{"compound": "silver at the Σ5 (001) twist grain boundary in face-centered cubic rhodium", "system": "0.72 nm² per solute atom", "method": "RPBE", "remark": "only its sign in r2SCAN was checked against measurements", "Rice-Wang change in the work of separation per solute atom (negative if embrittling) (solute at its most stable site on either fracture surface) [eV]": -0.64}
{"compound": "H segregated to the coincidence interface between Mo(001) and TiN(001)", "system": "1 solute per 0.79 nm², 8:9 surface unit cell match, twist angle 45°, TiN strain -0.7% and -0.7%", "method": "PBEsol", "remark": "the same calculation in r2SCAN missed its lab check; an idealized interface, with no sites tried inside the TiN", "Rice-Wang change in the work of separation per solute atom (negative if embrittling) (solute on the Mo fracture surface) [eV]": -0.51}
{"compound": "Nb at the Mo/SiO2 coincidence phase boundary, (110) plane of Mo against the O-terminated (0001) plane of α-quartz SiO2", "system": "1 solute per 1.19 nm², 17:6 surface unit cell match, twist angle 4.7°, SiO2 strain -0.9% and -4.3%", "method": "r2SCAN", "remark": "this method missed its lab check; an idealized interface, with no sites tried inside the SiO2; the partner has distorted; the conductor would break within itself first; the fracture surfaces are metastable; the bare oxygen-rich face may have a lower form", "Rice-Wang change in the work of separation per solute atom (negative if embrittling) (solute on the Mo fracture surface) [eV]": 0.52, "change in the work of separation per area (solute on the Mo fracture surface) [J/m²]": 0.07}
{"compound": "Ga segregated at the Σ3 (111)[1-10] symmetric tilt grain boundary in fcc Cu", "system": "0.66 nm² per solute atom", "method": "PBEsol", "remark": "only its sign in r2SCAN was checked against measurements", "Rice-Wang change in the work of separation per solute atom (negative if embrittling) (solute at its most stable site on either fracture surface) [eV]": -0.47}
{"compound": "Al substituting for Co at the coincidence interface of Si-terminated CoSi2(111) with Ti(0001)", "system": "areal solute density 1/0.86 nm⁻², commensurate 7:12 surface cells, θ = 10.9°, ε(Ti) = -2.2%, -2.2%", "method": "r2SCAN", "remark": "this method missed its lab check; an idealized interface, with no sites tried inside the Ti; the partner has distorted; the fracture surfaces are metastable; the host has moments that may be an artifact; the interface was relaxed in a higher electronic state; the conductor would break within itself first", "Rice-Wang change in the work of separation per solute atom (negative if embrittling) (solute on the Ti fracture surface) [eV]": -1.61, "change in the work of separation per area (solute on the Ti fracture surface) [J/m²]": -0.30}
{"compound": "P at the [1-210](10-12) STGB in hcp Ru (tilt axis [1-210], boundary plane (10-12))", "system": "0.69 nm² per solute atom", "method": "PBEsol", "remark": "only its sign in r2SCAN was checked against measurements", "Rice-Wang change in the work of separation per solute atom (negative if embrittling) (solute at its most stable site on either fracture surface) [eV]": -1.58}
{"compound": "P on Al sites at the (211) twin boundary in θ-CuAl2", "system": "0.74 nm² per solute atom", "method": "r2SCAN", "remark": "not checked against measurements; a lower, rearranged form isn't counted", "Rice-Wang change in the work of separation per solute atom (negative if embrittling) (solute at its most stable site on either fracture surface) [eV]": -0.50, "change in the work of separation per area (solute at its most stable site on either fracture surface) [J/m²]": -0.11, "free-surface segregation energy from a substitutional site in bulk CuAl2 (negative if bound) (solute at its most stable site on either fracture surface) [eV]": -0.84}
{"compound": "sulfur at the coincidence-lattice interface of ruthenium (0001) with the titanium-terminated (111) face of TiN", "system": "1 solute per 1.01 nm², 16:13 surface unit cell match, twist angle 13.9°, TiN strain 0.3% and 0.3%", "method": "RPBE", "remark": "the same calculation in r2SCAN missed its lab check; an idealized interface, with no sites tried inside the TiN; the conductor would break within itself first", "Rice-Wang change in the work of separation per solute atom (negative if embrittling) (solute on the Ru fracture surface) [eV]": -2.81}
{"compound": "Si substituting for Ru at the coincidence interface of RuAl(110) with Si-terminated 3C-SiC(111)", "system": "1 solute per 1.64 nm², 13:20 surface unit cell match, twist angle 16.1°, SiC strain 0.8% and -1.3%", "method": "PBEsol", "remark": "the same calculation in r2SCAN missed its lab check; an idealized interface, with no sites tried inside the SiC; includes a transfer of charge that parted faces wouldn't have", "Rice-Wang change in the work of separation per solute atom (negative if embrittling) (solute on the SiC fracture surface) [eV]": -0.44}
{"compound": "IrAl (CsCl prototype), Σ3 (111)[1-10] symmetric tilt grain boundary, Cl on Al site", "system": "0.62 nm² per solute atom", "method": "r2SCAN", "remark": "not checked against measurements; the fracture surfaces are metastable", "Rice-Wang change in the work of separation per solute atom (negative if embrittling) (solute left where the cleavage finds it) [eV]": -3.07, "change in the work of separation per area (solute left where the cleavage finds it) [J/m²]": -0.79, "free-surface segregation energy from a substitutional site in bulk IrAl (negative if bound) (solute left where the cleavage finds it) [eV]": -5.20}
{"compound": "N at the Rh(111)/N-terminated TiN(111) coincidence interface", "system": "1 solute per 1.00 nm², 16:13 surface unit cell match, twist angle 13.9°, TiN strain -0.4% and -0.4%", "method": "r2SCAN", "remark": "this method missed its lab check; an idealized interface, with no sites tried inside the TiN; the host has moments that may be an artifact", "Rice-Wang change in the work of separation per solute atom (negative if embrittling) (solute on the TiN fracture surface) [eV]": -0.55, "change in the work of separation per area (solute on the TiN fracture surface) [J/m²]": -0.09}
{"compound": "Ag substituting for Al at the Σ5 (310)[001] symmetric tilt grain boundary in RuAl with the CsCl structure", "system": "0.84 nm² per solute atom", "method": "r2SCAN", "remark": "not checked against measurements", "Rice-Wang change in the work of separation per solute atom (negative if embrittling) (solute at its most stable site on either fracture surface) [eV]": -0.23, "change in the work of separation per area (solute at its most stable site on either fracture surface) [J/m²]": -0.04, "free-surface segregation energy from a substitutional site in bulk RuAl (negative if bound) (solute at its most stable site on either fracture surface) [eV]": -1.91}
{"compound": "Sn at the coincidence interface of Cu(111) with Ta-terminated trigonal Ta2N(0001)", "system": "one solute atom per 0.72 nm², matched at 13:9 surface cells, rotated by 13.9°, Ta2N strained by -1.2% and -1.2%", "method": "RPBE", "remark": "the same calculation in r2SCAN missed its lab check; an idealized interface, with no sites tried inside the Ta2N; the conductor would break within itself first", "Rice-Wang change in the work of separation per solute atom (negative if embrittling) (solute on the Cu fracture surface) [eV]": -0.85}
{"compound": "S at the coincidence interface of Rh(111) with Ta-terminated WC-type TaN(0001)", "system": "one solute atom per 1.00 nm², matched at 16:13 surface cells, rotated by 13.9°, TaN strained by 1.5% and 1.5%", "method": "r2SCAN", "remark": "this method missed its lab check; an idealized interface, with no sites tried inside the TaN; the host has moments that may be an artifact; the conductor would break within itself first", "Rice-Wang change in the work of separation per solute atom (negative if embrittling) (solute on the Rh fracture surface) [eV]": -2.84, "change in the work of separation per area (solute on the Rh fracture surface) [J/m²]": -0.45}
{"compound": "interstitial H at the coincidence interface of tetragonal MoSi2(110) with β-Si3N4(0001)", "system": "1 solute per 0.53 nm², 3:1 surface unit cell match, twist angle 29.9°, Si3N4 strain 3.1% and 2.8%", "method": "RPBE", "remark": "the same calculation in r2SCAN missed its lab check; an idealized interface, with no sites tried inside the Si3N4; the fracture surfaces are metastable; includes a transfer of charge that parted faces wouldn't have", "Rice-Wang change in the work of separation per solute atom (negative if embrittling) (solute on the Si3N4 fracture surface) [eV]": -0.72}
{"compound": "interstitial C at the coincidence interface of Si-terminated NiSi2(111) with Ti-terminated TiN(111)", "system": "1 solute per 0.88 nm², 7:12 surface unit cell match, twist angle 10.9°, TiN strain -2.8% and -2.8%", "method": "RPBE", "remark": "the same calculation in r2SCAN missed its lab check; an idealized interface, with no sites tried inside the TiN; the conductor would break within itself first", "Rice-Wang change in the work of separation per solute atom (negative if embrittling) (solute on the NiSi2 fracture surface) [eV]": 0.99}